Simulation summary

r2SCAN+U+rVV10 gives Fe(OH)3·H2O (Pc, monoclinic) a ρ_calc of 2.79 g/cm³ and an energy relative to competing phases of 41 meV atom⁻¹.